Crystal	Symmetry	Method	m_spin(Ti) [μB]
TiNiSb	F-43m	MS2	0.00